Simulation summary

Q: What does PBEsol give for BaAgAu2Ga [I-4m2]?
A: The bulk modulus is 71 GPa.

Q: What does PBEsol give for InGa4N5 [R3m]?
A: The bulk modulus is 173 GPa.

Task: estimate the PET-OMAD-S (machine-learned potential) result for Hf5TiIn2 [C222].
Answer: bulk modulus 103 GPa

Task: estimate the MACE-MPA-0 (machine-learned potential) result for CoPSe [Pmn21].
Answer: bulk modulus 142 GPa